Zr3C2 [R-3c] by r²SCAN → average DOS within approximately ±0.4 eV of the Fermi level 0.565 states/eV per atom
Nb1 Se2 [Cm, No. 8] by GFN1-xTB (tight binding) → average DOS within approximately ±0.4 eV of the Fermi level 1.062 states/eV per atom
Ni1 Ti2 [Fm-3m, No. 225], neutral Ti-site vacancy, 24-atom host supercell by PBEsol → average DOS within approximately ±0.4 eV of the Fermi level 1.525 states/eV per atom
Mn1 Zn1 [Pm-3m, No. 221] by PBEsol → average DOS within approximately ±0.4 eV of the Fermi level 0.584 states/eV per atom, electron spin polarization in an energy window around EF -41.93 %, largest atomic spin magnetic moment 2.766 Bohr magnetons [observed: Mn0.50Zn0.50 (alloy, β1, CsCl type, Pm-3m): ordered moment 3.4 μB (for Mn, canted, total Mn moment, neutron diffraction)]